single Mo atom on freestanding pristine monolayer GaSe | RPBE on r²SCAN+rVV10 geometries (remark: not checked against measurements; the top is a crossing of two electronic states; assumes that the spin changes freely) | barrier to pass through the sheet from its deepest site: 2.74 eV
AlCl3 on the (101) surface of α-cristobalite SiO2 carrying 4.9 F atoms per nm², adsorbed without dissociation, 0.61/nm² | RPA@PBEsol//r²SCAN+rVV10 (remark: not checked against measurements; counts from the monomer, though the vapour can be largely dimers) | adsorption energy (negative if bound): -0.54 eV
V_Se in free-standing monolayer InSe | HSE06 hybrid DFT (remark: such sites, shapes and spins missed their lab check) | net spin moment (charge +2): 0.0 μB | net spin moment (charge +1): 1 μB | net spin moment (charge 0): 0.0 μB | net spin moment (charge -1): 1 μB | net spin moment (charge -2): 0.0 μB
InGaZnO4 in the amorphous phase, O atom (bonded to 1 In, 2 Ga and 1 Zn at 1.86 to 2.33 Å), quenched structure 4, no defects | LAK on r²SCAN geometries (remark: such values missed their lab check; a learned potential made the glass) | quadrupole coupling C_Q of ¹⁷O: 3.01 MHz
otherwise H-covered 4H-SiC(11-20), reaction CH3* → CH3(g) (desorption of a radical) at a surface Si atom, a neighbouring C bears H, 1.07 nm² cell | rev-vdW-DF2//r²SCAN+rVV10 (remark: not checked against measurements) | desorption energy: 3.72 eV
the gas-phase ion-pair formation e⁻ + SiEtCl2 → SiCl2⁻ + C2H5⁺ + e⁻ | r²SCAN-D4//ωB97X-D3(BJ) (remark: not checked against measurements) | thermochemical threshold energy at 0 K: 8.90 eV
the gas-phase ligand exchange MoOF4 + BH3 → MoH(O)F3 + BH2F | r²SCAN-D4 on a saddle from the learned potential OrbMol-v2 (remark: not checked against measurements; DFT didn't confirm this saddle) | transition-state electronic energy relative to the separated reactants (singlet path, step 2 of 2): -45.6 kJ/mol
wurtzite AlN with Zn on 8.33% of the cation sites and Hf on 8.33% of the cation sites, (0001) film at +3% biaxial strain, one quasi-random Al40Zn4Hf4N48 cell | DFT-LDA (remark: not checked against measurements) | lattice constant a: 3.238 Å | lattice constant c: 4.839 Å
gaseous RuOF2, 10 Pa diluted in 100 Pa N2 | unimolecular rate theory on CCSD(T)//PBE0-D3(BJ) (remark: the same calculation in ωB97M-V missed its lab check on main-group rates; the fastest channel needs a change of spin, so may be far slower; a ground state's spin is unsure; the program warned about an electronic state) | log10 of an upper bound on the total one-step unimolecular decomposition rate in s⁻¹ (100 °C): -42.4 | log10 of an upper bound on the total one-step unimolecular decomposition rate in s⁻¹ (200 °C): -30.8 | log10 of an upper bound on the total one-step unimolecular decomposition rate in s⁻¹ (300 °C): -23.3 | log10 of an upper bound on the total one-step unimolecular decomposition rate in s⁻¹ (400 °C): -18.0
ZnO, complex of a missing Zn atom and interstitial H, charge +1, spin 1, about Cs symmetry, nucleus: O with 4 Zn at 1.95 to 1.98 Å, 3.04 Å from the atom with the most spin, mean of 2 alike | HSE06 hybrid DFT | isotropic ¹⁷O hyperfine coupling a: -1.88 MHz | axial ¹⁷O hyperfine coupling b (A∥ = a + 2b): -3.00 MHz | quadrupole coupling eQVzz/h of ¹⁷O: -0.67 MHz | field-gradient asymmetry η: 0.27 | net spin on the atom (in its Voronoi cell): 0.032 electrons | net s spin on the atom (in its PAW sphere): 0.001 electrons
STHs (O-O peroxide defect, q = +2) in a-In-Ga-O (In/Ga = 2/1), in the few-Å vicinity of a VBM O atom, initially threefold coordinated by In (2.06, 2.10, 2.28 Å) | DD-PBE0 (remark: a learned potential made the glass; not checked against measurements, and a related check on crystals missed; a single hole may be bound too weakly; one site in one model) | effective correlation energy U: -0.47 eV
single Cu adatom on one layer of pseudomorphic Ru on Mo(110) | r²SCAN+rVV10 (remark: the added element's arrangement is assumed) | energy change on exchange with a surface atom: 0.656 eV
H/Ge(100)-(2×1) (1 ML, one H per dimer atom), O atom (in ClMoO2; bonded to Mo; one of 2 alike) of the adsorbed product of the step Ge-H* + MoO2Cl2 → Ge-MoO2Cl* + HCl, adsorbate coverage of 0.78 per nm² | r²SCAN ΔSCF on r²SCAN+rVV10 geometries (remark: not checked against measurements; the product may have lower forms) | initial-state part of the O 1s shift (relative to O bonded to Mo in gaseous MoO2Cl2): -0.87 eV
beta-Si3N4, complex of O incorporated on the N sublattice and P incorporated on the Si sublattice, -2 charge state, on the 3-fold coordinated N site (N–Si = 1.73 Å) | r2SCAN meta-GGA | Bader charge of N (mean over 2 atoms 4.2 Å from the defect's centre): -2.31 e | Bader charge of N (one atom 4.3 Å from the defect's centre): -2.32 e
gas-phase dissociative ionization e⁻ + SiMe(OH) → Si(OH) + CH3⁺ + 2 e⁻ | ωB97M-V//ωB97X-D3(BJ) (remark: not checked against measurements) | thermochemical threshold energy at 0 K: 12.97 eV
SiHF* dissociation into SiF* and H* on the Si-terminated C49-TiSi2(021) surface (a < c < b) | harmonic transition-state theory on r²SCAN+rVV10//rev-vdW-DF2 (remark: the same calculation in rev-vdW-DF2 missed its lab check on barriers) | log10 of the forward rate constant in s⁻¹ (200 °C): 10.1 | log10 of the forward rate constant in s⁻¹ (300 °C): 10.6 | log10 of the forward rate constant in s⁻¹ (400 °C): 11.0 | log10 of the backward rate constant in s⁻¹ (300 °C, per site at unit coverages): 5.8
Ni2CaSi (P63/mmc, #194), Fuchs–Sondheimer p = 0, no grain-boundary scattering, averaged over orientations | RPBE + a Boltzmann size-effect model (remark: not checked against measurements; its bulk resistivity comes from a calculation that missed its lab check) | square-wire resistivity at 295 K (5 nm wide): 60.1 μΩ cm | square-wire resistivity at 295 K (10 nm wide): 39.5 μΩ cm | square-wire resistivity at 295 K (20 nm wide): 29.3 μΩ cm | square-wire resistivity at 295 K (50 nm wide): 23.4 μΩ cm
W(001)/Hf0.5Zr0.5O2 (orthorhombic)/W(001) + 6.0 O/nm², W atom (bonded to 2 O at 2.13 to 2.17 Å, 1 Cl at 2.44 Å and 7 W at 2.62 to 3.27 Å; bonded to the added Cl; in the electrode's outer plane that the polarization points towards) at Cl on O's site (1.5 Å into the orthorhombic Hf0.5Zr0.5O2 from the electrode's outer plane that the polarization points towards) in a stack | PBEsol ΔSCF on r²SCAN geometries (remark: atoms' shifts narrowly missed their lab check; one small model of the interface; the stack has a lower, rebuilt form; includes a wider rearrangement of the stack) | core-level W 4f binding-energy shift (relative to the same atom without the defect): -0.19 eV | initial-state part of the W 4f shift (relative to the same atom without the defect): -0.27 eV | final-state (screening) part of the W 4f shift (relative to the same atom without the defect): 0.08 eV
tBuOH adsorbed on Ru(0001), with a quarter layer of O in hcp hollows (2×2), adsorbed without dissociation, 0.99/nm² | vdW-DF2 (remark: not checked against measurements) | adsorption energy (negative if bound): -0.93 eV
surface reaction CH3C(C)(CH3)NH2_ads → CH3C(C)CH3_ads + NH2_ads over Rh(111) | r²SCAN+rVV10//rev-vdW-DF2 (remark: not checked against measurements; the slab's lower magnetic state isn't used) | reaction energy (each species adsorbed separately): -0.32 eV
neutral Ca atom interacting with a neutral Ga atom in vacuum, collision treated classically, repulsive wall only, lowest state found, as a function of relative translational energy | scalar-relativistic Hartree-Fock (remark: not checked against measurements) | momentum-transfer cross section (at 100 eV): 3.81 Å² | momentum-transfer cross section (at 300 eV): 2.14 Å² | momentum-transfer cross section (at 1000 eV): 1.06 Å² | momentum-transfer cross section (at 3000 eV): 0.533 Å²
Al2CaSi2 (P-3m1, #164), r2SCAN-relaxed structure | r²SCAN + Boltzmann transport with a constant mean free path (remark: this method missed its lab check; may not be converged; the bands' parts of the mean Hall coefficient nearly cancel, so unequal scattering could change even its sign; so anisotropic that a polycrystal's value can lie far from the mean) | apparent carrier density from the size of the mean Hall coefficient at 295 K: 0.540 ×10²² cm⁻³ | Hall mobility at 295 K per nm of mean free path: 1.00 cm²/(V s)
one Pt atom on free-standing monolayer 1H-MoTe2 with one Te vacancy in the upper face | r²SCAN+rVV10 (remark: this method missed its lab check) | binding energy (at its deepest site, against the free atom, positive if bound): 6.30 eV | energy relative to the free atom (at the transition state for passing through): -3.03 eV | energy relative to bulk Pt (at its deepest site): -0.19 eV | energy relative to bulk Pt (at the transition state for passing through): 3.08 eV | energy relative to an adatom on the pristine sheet (at its deepest site): -2.67 eV | energy relative to an adatom on the pristine sheet (at the transition state for passing through): 0.60 eV
amorphous In-Ga-Zn-O (In:Ga:Zn = 1:1:4), O atom (neighbours Zn at 1.89 Å (which has 3 O), Zn at 2.05 Å (5 O), Zn at 2.06 Å (4 O), Zn at 2.15 Å (4 O); 2.86 Å from the defect) at an O vacancy (charge 0; the missing O was bonded to 4 Zn; nearest metals Zn at 1.7 Å, Zn at 1.8 Å, Zn at 2.0 Å, Zn at 2.1 Å and Zn at 2.8 Å) | LAK with a full core hole on r²SCAN geometries (remark: such values missed their lab check; a learned potential made the glass) | shift of the onset of the O K-edge absorption (relative to the same atom without the defect): -0.25 eV | shift of the centroid of the O K-edge absorption (relative to the same atom without the defect): -0.11 eV